Calculated properties

- RuCl2(CO)3 adsorbed on Ru(0001) precovered with 9.8 H per nm², 1.02 nm² cell: rev-vdW-DF2 (remark: this method missed its lab check on clean surfaces) adsorption energy (negative if bound) -3.62 eV
- OH on fluorinated α-Al2O3(0001), bridging F density 15.3 × 10¹⁴ cm⁻², adsorbed as the whole molecule, 0.73 per square nanometre: RPBE-D3//r2SCAN+rVV10 (remark: not checked against measurements) adsorption energy (negative if bound) -0.13 eV
- AlMe2(OiPr) adsorbed on α-cristobalite SiO2(101) with 4.9 Si-CH3 per nm², adsorbed as the whole molecule, 0.61 per square nanometre: ωB97M-V//r2SCAN+rVV10 (remark: not checked against measurements; counts from the monomer, though the vapour can be largely dimers) adsorption energy (negative if bound) -0.55 eV
- BH2OC(CH3)(CHC(CH3)(O)) surface species on Mo(110): RPBE//rev-vdW-DF2 (remark: the same calculation in rev-vdW-DF2 missed its lab check) adsorption energy (negative if bound) -1.35 eV, formation energy (against BH3(g), H2O(g), CH4(g) and H2(g)) 3.29 eV
- NH3 adsorbed on the Ir(111) surface with 3.1 preadsorbed acetylacetonate ligands per nm², 1.61 nm² cell, acac: acetylacetonate: optB88-vdW//rev-vdW-DF2 (remark: the same calculation in rev-vdW-DF2 missed its lab check on clean surfaces; the layer rearranges into a higher form than its reference, and a lower one may exist; the layer has a lower arrangement that the search missed; the search may have missed a lower arrangement of the layer) adsorption energy (negative if bound) -0.72 eV
- CH4 adsorbed on bare In0.5Ga0.5As(110), coverage 0.69 per nm², intact: ωB97M-V//r2SCAN+rVV10 (remark: the same calculation in r2SCAN+rVV10 missed its lab check; the alloy is an ordered stand-in) adsorption energy (negative if bound) -0.25 eV
- β-Si3N4(0001) with 6.0 F and 6.0 NH per nm² and adsorbed Si2Cl6, adsorbed as the whole molecule, 0.67 per square nanometre: rev-vdW-DF2//r2SCAN+rVV10 (remark: not checked against measurements) adsorption energy (negative if bound) -0.48 eV
- Al(CH3)3 adsorbed on Al-terminated θ-CuAl2(001) precovered with 15.7 Al per nm², surface cell area 1.46 nm²: r2SCAN+rVV10//rev-vdW-DF2 (remark: the same calculation in rev-vdW-DF2 missed its lab check on clean surfaces; the surface itself rearranges; an adsorbed state may be short-lived) adsorption energy (negative if bound) -1.15 eV, change in adsorption energy from the clean surface (positive if weaker) -0.01 eV
- SiMe2(NMe2)2 adsorbed on fluorinated wurtzite ZnO(10-10), with 11.9 F per nm², adsorbed as the whole molecule, 0.75 per square nanometre: rev-vdW-DF2//r2SCAN+rVV10 (remark: not checked against measurements; the surface is metastable, as it has a lower form; a bond of the surface opens) adsorption energy (negative if bound) -1.51 eV
- MoO2Cl2 adsorbed on the hydroxylated anatase TiO2 (001) surface (4.7 terminal OH nm⁻²), adsorbed as the whole molecule, 0.78 per square nanometre: RPA+rSE@PBEsol//r2SCAN+rVV10 (remark: not checked against measurements; distant slab atoms move, so it may depend on the cell's size; the real surface's reconstruction is left out) adsorption energy (negative if bound) -1.79 eV
- NMe3 adsorbed on bare NiAl(110), coverage 1.08 per nm², intact: rev-vdW-DF2 (remark: the same calculation in r2SCAN+rVV10 missed its lab check) adsorption energy (negative if bound) -1.01 eV
- CH4 adsorbed on the Si-terminated Mo3Si(110) surface: optB88-vdW//rev-vdW-DF2 (remark: the same calculation in rev-vdW-DF2 missed its lab check) adsorption energy (negative if bound) -0.18 eV
- HCOOH on bare C-type (bixbyite) Y2O3(111), adsorbed as the whole molecule, 0.52 per square nanometre: ωB97M-V//r2SCAN+rVV10 (remark: at best metastable, as a reacted form is lower in r2SCAN+rVV10) adsorption energy (negative if bound) -1.68 eV
- MoF6 adsorbed on OH-terminated 4H-SiC(0001), with one OH on each top Si atom, adsorbed as the whole molecule, 1.02 per square nanometre: rev-vdW-DF2//r2SCAN+rVV10 (remark: not checked against measurements; the gap nearly closes, so it's sensitive to the cell and method; an idealized termination) adsorption energy (negative if bound) -0.25 eV
- aniline adsorbed on fluorinated monoclinic HfO2(-111), with 18.3 F per nm², adsorbed as the whole molecule, 0.76 per square nanometre: HSE06-D3//r2SCAN+rVV10 (remark: not checked against measurements; the surface is metastable, as it has a lower form; a bond of the surface opens) adsorption energy (negative if bound) -1.77 eV
- AlHMe2 adsorbed on bare CoSi2(111), ending in a Si-Co-Si trilayer, adsorbed as the whole molecule, 0.91 per square nanometre: vdW-DF2 (remark: not checked against measurements; counts from the monomer, though the vapour can be largely dimers; at best metastable, as a reacted form is lower in r2SCAN+rVV10) adsorption energy (negative if bound) -0.44 eV